DFT results

crystal, method, "O–Si distance in the transition state, breaking bond [Å]", "transition-state imaginary-mode wavenumber with immobile slab atoms, sign dropped [cm⁻¹]", net Bader charge of the adsorbate at the transition state [e], zero-point vibrational energy correction to the forward reaction barrier [eV]
dissociation of adsorbed SiO into adsorbed O and Si on Mo(110), rev-vdW-DF2, 2.13, 208, -1.05, -0.03